DFT results

According to RPBE, TiSiO4 [Pnc2] (-2% biaxial strain in the (001) plane) has a computed minimum direct energy gap of 2.766 eV.
At the PET-OMat-S (machine-learned potential) level, the copper nickel fluoride CuNiF4 [Cmmm, orthorhombic] (ε_[100] = +3%, uniaxial) shows a strain energy E_s of 4.845 meV/atom and a uniaxial tensile stress (negative in compression) of 4.416 GPa.
According to PBEsol, Yb2SO [P4/mmm, tetragonal] (biaxially strained by -1% in the (001) plane) (remark: 4f levels left out) has a strain energy E_s of 2.803 meV/atom and a direction-averaged in-plane stress σ_ip (positive for tension) of -2.510 GPa.
At the LDA level, diamond cubic Si [Fd-3m, cubic] shows a computed band-gap energy of 0.45 eV. In experiments on it, the band gap is 1.12 eV (diamond structure).
According to HSE03, the silver iron oxide AgFeO2 [Cmcm, orthorhombic] (ε_[100] = +1%, uniaxial) has a maximum site-projected spin moment of 4.048 μ_B.
At the PBE+D3 level, ordered InP0.5Sb0.5 [Pmm2, orthorhombic] (remark: doubtful: it includes the strain energy of another functional's geometry) shows a heat of formation of -0.12 eV atom⁻¹.
At the r2SCAN level, the copper indium tungsten oxide CuInW2O8 [P2, monoclinic] shows a computed band-gap energy of 0.71 eV.
At the MACE-MPA-0 (machine-learned potential) level, MgSiAs2 [P3m1, trigonal] shows a G_H of 12.13 GPa, a VRH-averaged elastic modulus E of 33.35 GPa, an elastic modulus C11 of 51.86 GPa, an elastic modulus C12 of 37.91 GPa, an elastic modulus C13 of 30.70 GPa and an elastic modulus C33 of 109.6 GPa.
At the LDA level, ordered Si0.5Ge0.2Sn0.3 [R3m, rhombohedral] (pressurized to 1.5 GPa) (remark: doubtful) shows a density of electronic states g(E) within roughly 0.2 eV on either side of the Fermi level of 0.110 states/eV per atom.
At the optB88-vdW level, MnCoNi6 intermetallic [P4/mmm, tetragonal] (biaxially strained by -0.8% in the (001) plane) (remark: doubtful: it includes the strain energy of another functional's geometry) shows a strain energy E_s of 5.275 meV/atom.
According to r2SCAN+rVV10, MgTiGeO5 [Amm2] (+1.2% biaxial strain in the (010) plane) (remark: doubtful) has a hole effective mass (harmonic mean over directions) of 1.143 m0.
At the PBEsol level, Cd4ZnS3Se2 [R3m] (+0.8% biaxial strain in the (0001) plane) shows a hole effective mass (harmonic mean over directions) of 0.238 m0, a strain energy E_s of 0.728 meV/atom and a direction-averaged in-plane stress σ_ip (positive for tension) of 0.744 GPa.
According to SevenNet-l3i5 (machine-learned potential), Sn2GeSiO8 [Pmmm, orthorhombic] has a heat of formation of -1.77 eV atom⁻¹.
According to PBEsol, Co2Cu2Al intermetallic [Imm2, orthorhombic] (ε_[100] = -1.5%, uniaxial) has a magnetization M of 0.53 μB per atom.
According to PBEsol, Pt3Au intermetallic [Pm-3m, cubic] has a calculated density of 21.00 g/cc, an average nearest-neighbor distance ⟨d_NN⟩ of 2.797 Å, a cell length a of 3.955 Å and a mean bond length between the Pt site and its 12 nearest neighbours of 2.797 Å.
At the r2SCAN0 level, Ge2ZrTiO6 [I4mm, tetragonal] shows a computed band-gap energy of 3.36 eV.